Within HSE06 ΔSCF on r²SCAN geometries, P on Si's site next to interstitial H in β-Si3N4 [P63/m] (charge -2, atom: N with 1 H at 1.02 Å and 2 Si at 1.69 Å, 1.0 Å from the defect) (remark: such values missed their lab check) is found to have a core-level N 1s binding-energy shift (relative to the same site in the perfect crystal) of -1.18 eV and a core-level N 1s binding-energy shift (relative to the mean over N's sites in the perfect crystal) of -1.48 eV.